Simulation summary

With r2SCAN, we obtain for Mo4CoIr3 [Pmm2] a calculated energy band gap of 0.00 eV.
Calculations on Sn2SF2 [I4/mmm] with HSE06 yield a calculated energy band gap of 0.58 eV.
With r2SCAN, we obtain for Ga2 N4 Sr1 Zn2 [P4/m] a calculated energy band gap of 1.50 eV.
Calculations on CuAlTe2 [I-42d] with r2SCAN yield a calculated energy band gap of 1.65 eV. Experimentally, CuAlTe2 (I-42d) has a band gap of 2.06 eV (approximate).
Calculations on Ti3Te2O12 [P312] with HSE06 yield a calculated energy band gap of 3.69 eV.
Calculations on KBaMnUO6 [P4/nmm] with HSE06 yield a calculated energy band gap of 3.18 eV.
With HSE06, we obtain for Ba8 O6 Sn1 [Cmcm] a calculated energy band gap of 0.00 eV.
Calculations on NaTb2Mg2Nb3B12 [P-6m2] with r²SCAN+rVV10 (remark: 4f levels left out) yield a calculated energy band gap of 0.00 eV.